We ran r2SCAN on a random alloy of Zr5Pt1.5Sb1.5 [P63/mcm] and found that its mixing enthalpy ΔH_mix is 13.5 meV/atom, its regular-solution interaction parameter is 0.144 eV per shared site, its spin magnetisation per atom is 0.00 Bohr magnetons per atom, its theoretical density is 9.08 g/cc and its excess volume over the linear Vegard interpolation between end members is 0.4 %.